First-principles data

crystal & system & theory & remark & result \\
\hline
oxygen vacancy with an added chlorine atom near the interface of SiO$_{2}$ deposited on the polar faces of GaN & 0.7 Å into the amorphous SiO2 from interface 1, the Ga face, (0001), of GaN against SiO2 & r²SCAN & one site in one model; includes a wider rearrangement of the stack; not checked against measurements & E$_{b}$(Cl) at constant q = -1 (vs. free Cl atom, E$_{b}$ > 0 means bound) 3.90 eV; Cl binding energy relative to the gas-phase atom (positive when bound, electron chemical potential at the GaN CBM) 3.61 eV \\
oxygen vacancy with incorporated chlorine near the interface between amorphous HfO$_{2}$ and the amorphous SiO$_{2}$ beneath it & 5.5 Å into the amorphous HfO2 from interface 1 & HISS & one site in one model; a lower structure may be missing; includes a wider rearrangement of the stack; not checked against measurements & energy gain on capture of a free Cl atom (positive if bound), Fermi level at the a-HfO$_{2}$ valence band maximum 2.42 eV \\